Simulation summary

β-N<sub>4</sub>Si<sub>3</sub> (P6<sub>3</sub>/m, hexagonal), defect pair of interstitial H and an Al dopant on a Si site, net spin 0 μB at charge 0 and 1 μB at charge -1, in a metastable form at charge 0 by DD-r²SCAN (remark: a lower electronic state was found; one charge is never the lowest (negative U); one vibration describes it poorly; such barriers missed their lab check, and real ones can be far lower) => classical capture barrier from the configuration-coordinate curves (hole capture at charge -1) 0.02 eV
diamond cubic Si (Fd-3m), In on Si's site next to In on Si's site, net spin 0 μB at charge 0 and 1 μB at charge -1 by HSE06 (remark: from an extrapolated curve; such barriers missed their lab check, and real ones can be far lower) => classical capture barrier from the configuration-coordinate curves (electron capture at charge 0) 0.02 eV
baddeleyite-type HfO<sub>2</sub>, defect pair of interstitial H and a S dopant on an O site, on the O site with 3 Hf neighbours at a mean 2.08 Å, net spin 1 μB at charge 0 and 0 μB at charge -1 by DD-r²SCAN (remark: one charge is never the lowest (negative U); the host also self-traps holes; from an extrapolated curve; such barriers missed their lab check, and real ones can be far lower) => classical capture barrier from the configuration-coordinate curves (hole capture at charge -1) 0.68 eV
wurtzite GaN (P6<sub>3</sub>mc, hexagonal), defect pair of a Ga vacancy and a Si dopant on a Ga site, net spin 1 μB at charge -1 and 0 μB at charge -2 by DD-r²SCAN (remark: from an extrapolated curve; such barriers missed their lab check, and real ones can be far lower) => classical capture barrier from the configuration-coordinate curves (hole capture at charge -2) 1.30 eV
ordered Hf<sub>0.5</sub>Zr<sub>0.5</sub>O<sub>2</sub> (Pc, monoclinic), Y dopant on a Zr site, net spin 2 μB at charge +1 and 1 μB at charge 0 by HSE06 (remark: the same atoms are lower as another defect; the host also self-traps holes; such barriers missed their lab check, and real ones can be far lower) => classical capture barrier from the configuration-coordinate curves (hole capture at charge 0) 0.09 eV
zincblende SeZn, Au dopant on a Zn site, net spin 1 μB at charge 0 and 0 μB at charge -1 by HSE06 (remark: such barriers missed their lab check, and real ones can be far lower) => classical capture barrier from the configuration-coordinate curves (electron capture at charge 0) 2.40 eV, Marcus capture barrier (hole capture at charge -1) 0.27 eV
4H-CSi, defect pair of interstitial F and a Cl dopant on a C site, on the hexagonal site of C, net spin 1 μB at charge +1 and 0 μB at charge 0 by HISS (remark: from an extrapolated curve; such barriers missed their lab check, and real ones can be far lower) => classical capture barrier from the configuration-coordinate curves (hole capture at charge 0) 2.46 eV
GaInO<sub>4</sub>Zn (P2/m, monoclinic), defect pair of a Ga vacancy and a Hf dopant on an In site, with its cations ordered, on the In site with 6 O neighbours at a mean 2.19 Å, net spin 1 μB at charge -1 and 0 μB at charge -2 by r2SCAN (remark: from an extrapolated curve; such barriers missed their lab check, and real ones can be far lower) => classical capture barrier from the configuration-coordinate curves (hole capture at charge -2) 0.05 eV